Calculated properties

1. Sr2BiTaO6 (P4/mmm, #123): r2SCAN meta-GGA (remark: doubtful: it includes the strain energy of another functional's geometry) ΔEf -2.54 eV per atom